Calculated properties

PET-MAD-S 1.6 (machine-learned potential) run on Sr2SbH [P4/nmm] finished: polycrystalline shear modulus in the Voigt-Reuss-Hill approximation = 22.17 GPa, polycrystalline Young's modulus (Hill) = 55.18 GPa, c11 = 69.91 GPa, c12 = 19.56 GPa, c13 = 13.99 GPa, c33 = 90.15 GPa
PET-OMAD-S (machine-learned potential) run on rhombohedral AlKS2 [R-3m, rhombohedral] finished: polycrystalline shear modulus in the Voigt-Reuss-Hill approximation = 35.69 GPa, polycrystalline Young's modulus (Hill) = 88.05 GPa, c11 = 107.0 GPa, c12 = 34.02 GPa, c13 = 25.83 GPa, c33 = 110.3 GPa
GGA-PBEsol run on monoclinic PdRb2SeS [C2/m, monoclinic] finished: polycrystalline shear modulus in the Voigt-Reuss-Hill approximation = 15.59 GPa, polycrystalline Young's modulus (Hill) = 40.25 GPa, highest zone-center phonon frequency of the computed cell = 305.2 1/cm, excess enthalpy over a mechanical mixture of Immm Rb2PdS2 and Immm Rb2PdSe2 = 5.569 meV atom⁻¹, ν_VRH = 0.291, v_L (polycrystal) = 3.334 km/s
r²SCAN run on tetragonal GaCuSe2 [P-4m2, tetragonal] finished: polycrystalline shear modulus in the Voigt-Reuss-Hill approximation = 32.16 GPa, polycrystalline Young's modulus (Hill) = 83.75 GPa, c11 = 123.5 GPa, c12 = 31.80 GPa, c13 = 56.65 GPa
PET-OMat-S (machine-learned potential) run on tetragonal CuIr2Mo [P4/mmm, tetragonal] finished: polycrystalline shear modulus in the Voigt-Reuss-Hill approximation = 116.9 GPa, polycrystalline Young's modulus (Hill) = 301.5 GPa, c11 = 440.0 GPa, c12 = 119.2 GPa, c13 = 187.6 GPa, c33 = 294.8 GPa
GGA-PBEsol run on CsMgInBr2Cl4 [C2] finished: polycrystalline shear modulus in the Voigt-Reuss-Hill approximation = 5.87 GPa, polycrystalline Young's modulus (Hill) = 15.67 GPa, ν_VRH = 0.336, v_L (polycrystal) = 2.727 km/s, aggregate shear-wave velocity V_S = 1.357 km/s
EAM (force field) run on tetragonal ordered W1.5Mo1.5Al [P-4m2, tetragonal] (remark: doubtful: it relaxed to a cell whose proportions differ from the given one's by over 8%) finished: polycrystalline shear modulus in the Voigt-Reuss-Hill approximation = 89.40 GPa, polycrystalline Young's modulus (Hill) = 236.1 GPa, c11 = 347.7 GPa, c12 = 144.9 GPa, c13 = 159.3 GPa, c33 = 347.9 GPa
GGA-PBEsol run on orthorhombic Al2Se2Te [Immm, orthorhombic] finished: polycrystalline shear modulus in the Voigt-Reuss-Hill approximation = 30.13 GPa, polycrystalline Young's modulus (Hill) = 75.41 GPa, ν_VRH = 0.251, v_L (polycrystal) = 4.353 km/s, aggregate shear-wave velocity V_S = 2.509 km/s, Debye temperature from elastic constants = 289.4 K